First-principles data

Task: estimate the rigid-ion Morse (force field) result for Mg₂Zn₃O₅ (magnesium zinc oxide) (space group I4̄m2) (1.5 GPa).
Answer: volume per atom 11.7 Å^3/atom

Task: estimate the PBEsol result for InAl₅As₃Bi₃ (space group P3m1) (in the InAl₅As₃Sb₃ lattice) (remark: without LO-TO splitting).
Answer: highest phonon wavenumber at q = 0 (without LO–TO splitting) 370 1/cm

Q: What does HSE06 give for CuAg₂SiTe₄ (space group I4̄2m) (+1% [001] uniaxial strain)?
A: The theoretical band gap is 0.00 eV.

Q: What does HSE06 give for Hg₂GeSiBi₄ (space group I4̄)?
A: The enthalpy of formation is 0.20 eV per atom.

Q: What does rev-vdW-DF2 give for Hf2Zr2TiCrN6 (space group C2) (remark: not the ground state; doubtful: it includes the strain energy of another functional's geometry)?
A: The enthalpy of formation is -1.67 eV per atom.

Task: estimate the PBEsol result for Ta3W6Nb2Mo (space group Immm).
Answer: volume per atom 16.3 Å^3/atom

Q: What does RS-DDH give for Cs₂GeCl₄Br₂ (space group I4/mmm)?
A: The theoretical band gap is 4.47 eV.

Q: What does HSEsol give for In₂AlN₃ (indium aluminum nitride) (space group P3̄m1) ((0001)-plane biaxial strain: +0.8%)?
A: The theoretical Eg^dir is 2.180 eV.